DFT results

r²SCAN+rVV10 gives SrPdBr4 [I-4m2] an electron DOS effective mass of 1.8 m_e, an effective density of states in the conduction band at 300 K of 6.1e+19 cm^-3, an energy distance from the lowest conduction band to the next of 4.00 eV, a hole mass of 2.3 m_e, a density of states effective mass of holes of 7.8 m_e and a valence band effective density of states Nv at 300 K of 5.5e+20 cm^-3.
r²SCAN+rVV10 gives K2PbCd2Te4 [C2/m] an electron DOS effective mass of 0.58 m_e, an effective density of states in the conduction band at 300 K of 1.1e+19 cm^-3, an energy distance from the lowest conduction band to the next of 0.08 eV, a hole mass of 0.62 m_e, a density of states effective mass of holes of 1.9 m_e and a valence band effective density of states Nv at 300 K of 6.7e+19 cm^-3.